Simulation summary

Compound; Symmetry; Case; Theory; Theoretical energy gap [eV]; experiment
Ni3Sn2; Pnma; (100) surface, 3.5 Å film; DFT (PBEsol); 0.00; -
Sb2Se3; Pnma; -; HSE06 hybrid DFT; 1.23; band gap 1.2 eV (orthorhombic)
SnGeSi6O16; C2; -; r2SCAN meta-GGA; 4.60; -
zincblende ZnTe; -; (110) slab, 8.7 Å thick film; DFT (PBEsol); 1.77; bulk ZnTe (zincblende, F-43m): band gap 2.28 eV (300 K)